r²SCAN gives Zr at the (11-23)[1-100] symmetric tilt grain boundary in hcp Ru (most stable site, one solute atom per 0.83 nm²) a nearest Ru neighbor distance of the Zr solute of 2.72 Å, a Bader charge of the Zr solute of 1.63 e and a Voronoi volume of the Zr solute of 16.4 Å³.